Q: What does r²SCAN give for the (010) surface of MnTiVS4 (Cm) (6.5 Å film) (remark: doubtful)?
A: The conduction band minimum below the vacuum level is 4.61 eV.

Q: What does HSE give for the (11$\bar{2}$0) surface of ordered Mg$_{0.25}$Cd$_{0.75}$Se$_{0.75}$Te$_{0.25}$ (P3m1) (10.9 Å thick)?
A: The conduction band minimum below the vacuum level is 3.82 eV.

Q: What does HSE give for a 2D form of CdI$_{2}$?
A: The conduction band minimum below the vacuum level is 3.56 eV.

Q: What does PBEsol+D3(BJ) give for a 2D form of AsP (P2/m) (2 monolayers)?
A: The conduction band minimum below the vacuum level is 4.38 eV.

Q: What does r2SCAN+rVV10 give for a 2D form of LaH$_{2}$I (R$\bar{3}$m) (1-layer)?
A: The conduction band minimum below the vacuum level is 3.76 eV.

Task: estimate the N12 result for the (001) surface of Ca$_{3}$TaN$_{3}$ (Cmcm) (7.6 Å thick).
Answer: conduction band minimum below the vacuum level 2.63 eV

Task: estimate the sX-LDA result for the (11$\bar{2}$0) surface of LiCaGaF$_{6}$ (P312) (5.1 Å thick).
Answer: conduction band minimum below the vacuum level 2.87 eV

Task: estimate the GGA-PBEsol result for a (001) film of RbAgS3 (about 10 Å thick (on the ordered crystal's own axes), with Se for the outermost S).
Answer: conduction band minimum below the vacuum level 3.32 eV